DFT results

formula; space group; system; theory; remark; result
MnFe3Co3Pt; P4mm; -; DFT (PBEsol); not the ground state; "cell length a 3.574 Å; lattice constant c 7.278 Å"
antiperovskite Ni3ZnC; -; Si substituting for C, site fraction 1/8; r2SCAN meta-GGA; -; "cell length a 3.771 Å; ⟨d⟩ from the doped site to its 6 NNs 2.196 Å; change in average atomic volume 2.699 %"
MnFe2Pd4Ni5; P4/mmm; Zn substituting for Mn, site fraction 1/4; DFT (PBEsol); -; "cell length a 3.688 Å; lattice constant c 10.80 Å; ⟨d⟩ from the doped site to its 12 NNs 2.535 Å; change in average atomic volume -0.088 %"
YRhP; I41md; -; r2SCAN meta-GGA; -; "cell length a 3.953 Å; lattice constant c 14.19 Å; density ρ 6.674 g/cm3; mean nearest-neighbor separation 2.547 Å; average distance between Y and its 12 nearest neighbours 3.051 Å"
Zn3GaAlN4; Cc; -; r2SCAN meta-GGA; -; "cell length a 14.27 Å; lattice parameter b 6.442 Å; lattice constant c 5.643 Å"
BaTiF6; Fm-3m; -; r2SCAN meta-GGA; -; "cell length a 8.930 Å; density ρ 2.791 g/cm3; mean nearest-neighbor separation 1.966 Å; average distance between Ba and its 6 nearest neighbours 2.587 Å"
Ti5Ga11; P4mm; Mo substituting for Ti (site 1 of 5), 20% Mo-doped; r2SCAN meta-GGA; -; "cell length a 3.871 Å; lattice constant c 16.36 Å; ⟨d⟩ from the doped site to its 12 NNs 2.798 Å; change in average atomic volume -0.483 %"
LaY2LuO6; R3; -; DFT (PBEsol); -; "cell length a 5.830 Å; lattice constant c 14.91 Å"
Cr2AlC MAX phase; P63/mmc; Si substituting for Cr, 1 in 16; r2SCAN meta-GGA; doubtful; "cell length a 2.857 Å; lattice constant c 12.80 Å; ⟨d⟩ from the doped site to its 3 NNs 1.932 Å; change in average atomic volume 3.833 %"
MoPt2Si3; Pmc21; W substituting for Mo, 1 in 4; r2SCAN meta-GGA; -; "cell length a 3.487 Å; lattice parameter b 9.204 Å; lattice constant c 5.504 Å; ⟨d⟩ from the doped site to its 10 NNs 2.671 Å; change in average atomic volume 0.044 %"
IrRhZnSi; F-43m; -; r2SCAN meta-GGA; -; cell length a 5.917 Å
Ru4Al3B2; P4/mmm; -; r2SCAN meta-GGA; -; "cell length a 8.483 Å; lattice constant c 2.929 Å"